LiIrAl2 in Fm-3m; r²SCAN+rVV10; formation energy: -0.8 eV/atom